According to HSE06 on r²SCAN geometries, an O atom (bonded to 2 Ga and 1 Zn; to 2 Ga and 2 Zn without the defect; 3.35 Å from the defect) at an O vacancy (charge +2; the missing O was bonded to 1 In, 1 Ga and 2 Zn; nearest metals Zn at 1.9 Å, Ga at 2.4 Å, Zn at 2.5 Å, In at 2.6 Å and Ga at 3.4 Å) in InGaZnO4 (amorphous) (remark: such values missed their lab check; a learned potential made the glass; includes a lasting rearrangement of the glass) has a quadrupole coupling C_Q of ¹⁷O of -5.29 MHz.